First-principles data

According to r2SCAN, Rh₂Ni₂Mg₃In in Fmmm (+3% biaxial strain in the (100) plane, other dimensions held) has a density of states within about 0.2 eV of the Fermi energy of 0.250 states/eV per atom, a strain energy per atom of 21.49 meV/atom and an average in-plane stress (tensile positive) of 7.349 GPa.
According to HSE12s+SOC, InAu₂Bi in Pm (at 8 GPa) has a density of states within about 0.2 eV of the Fermi energy of 0.343 states/eV per atom and an average Fermi velocity of 9.316 10⁵ m/s.
According to MS-B86bl, γ′-TiCo₃ (+2.4% biaxial strain in the (110) plane) (remark: doubtful) has a density of states within about 0.2 eV of the Fermi energy of 0.748 states/eV per atom, an average Fermi velocity of 2.732 10⁵ m/s, a degree of spin polarisation around E_F of -92.00 %, a maximum local spin moment of 1.305 Bohr magnetons, a strain energy per atom of 12.30 meV/atom and an average in-plane stress (tensile positive) of 7.632 GPa.
At the MS2 level, Hf2MoPd in Fm-3m shows a density of states within about 0.2 eV of the Fermi energy of 0.382 states/eV per atom and an average Fermi velocity of 4.492 10⁵ m/s.
According to r2SCAN, Ta₄GaC₂As in P-6m2 (on the lattice of Ta4SnC2As) has a density of states within about 0.2 eV of the Fermi energy of 0.310 states/eV per atom.
According to r2SCAN, Ta₂Ti₄CN₂ in C2 has a density of states within about 0.2 eV of the Fermi energy of 0.638 states/eV per atom.
According to rev-vdW-DF2, TiMnTe₄ in P-3m1 (at 1 GPa) has a density of states within about 0.2 eV of the Fermi energy of 0.637 states/eV per atom, a degree of spin polarisation around E_F of -18.54 % and a maximum local spin moment of 2.886 Bohr magnetons.
According to HSE06, In₇Zn₂ in P-31m (on the lattice of In7Pb2) (remark: doubtful) has a density of states within about 0.2 eV of the Fermi energy of 0.513 states/eV per atom.
According to PBEsol, TiRuNiAl in F-43m has a density of states within about 0.2 eV of the Fermi energy of 0.735 states/eV per atom and an average Fermi velocity of 3.280 10⁵ m/s.
At the r2SCAN level, CrZrCN in R3m (remark: not the ground state) shows a density of states within about 0.2 eV of the Fermi energy of 0.263 states/eV per atom, an average Fermi velocity of 3.882 10⁵ m/s, a degree of spin polarisation around E_F of 57.71 % and a maximum local spin moment of 2.522 Bohr magnetons.
At the HSE06 level, Hf₃V₂In in Cmmm shows a density of states within about 0.2 eV of the Fermi energy of 0.274 states/eV per atom, a degree of spin polarisation around E_F of -72.69 % and a maximum local spin moment of 2.441 Bohr magnetons.
According to LDA, TiCuPt in P6₃/mmc (on the lattice of TiIrPt) has a density of states within about 0.2 eV of the Fermi energy of 0.778 states/eV per atom.
At the PBEsol level, ordered Hf₀.₅Zr₁.₅Au in P4mm shows a density of states within about 0.2 eV of the Fermi energy of 0.475 states/eV per atom, an isotropic shear modulus μ (Hill approximation) of 49.76 GPa, a VRH-averaged elastic modulus E of 133.0 GPa, a C11 of 198.0 GPa, a C12 of 86.00 GPa and a C13 of 121.0 GPa.
At the OFR2 level, ReRhCoSi in F-43m shows a density of states within about 0.2 eV of the Fermi energy of 1.587 states/eV per atom, an average Fermi velocity of 1.944 10⁵ m/s, a degree of spin polarisation around E_F of -32.25 % and a maximum local spin moment of 1.279 Bohr magnetons.
At the HISS level, Ge₃C in R-3m (+2.4% biaxial strain in the (0001) plane) shows a density of states within about 0.2 eV of the Fermi energy of 0.050 states/eV per atom, a strain energy per atom of 14.70 meV/atom and an average in-plane stress (tensile positive) of 5.572 GPa.
At the HSE06 level, SrCaAl in P4/nmm shows a density of states within about 0.2 eV of the Fermi energy of 0.635 states/eV per atom.